First-principles data

Task: estimate the r2SCAN meta-GGA result for Ge-site Al in a sheet of SnGeTe3 (substitution level 1/6).
Answer: cell parameter a 7.181 Å, z_max − z_min of the atomic positions 3.980 Å, mean dopant–neighbour distance over the 4 closest atoms 2.557 Å and relative change in area per atom -0.041 %